{"compound": "Li2TaNbO6", "space_group": "R-3", "method": "PBE", "remark": "doubtful: the cell and its end members may not have kept one structure", "ΔE_mix vs. R-3c LiNbO3 and R-3c LiTaO3 [meV atom⁻¹]": -1.563}